DFT results

amorphous In-Ga oxide (In:Ga = 1:2), O atom (neighbours Ga at 1.86 Å (which has 5 O), Ga at 1.89 Å (3 O), Ga at 1.99 Å (5 O); 3.02 Å from the defect) at an O vacancy (charge +1; the missing O was bonded to 3 Ga; nearest metals Ga at 1.9 Å, Ga at 2.0 Å, Ga at 2.5 Å, In at 3.2 Å and Ga at 3.3 Å) | LAK on r2SCAN geometries (remark: a learned potential made the glass; it may ionize in a larger cell; this form is never the stable one in HSE06) | s-like net spin within the atom's PAW radius 0.007 electrons | atomic p spin population (PAW sphere) 0.056 electrons
GaEt3 adsorbed on fluorinated α-Al2O3(0001), with 15.3 bridging F per nm², 0.73 intact molecules per nm² | ωB97M-V//r2SCAN+rVV10 (remark: not checked against measurements) | adsorption energy (negative if bound) -0.63 eV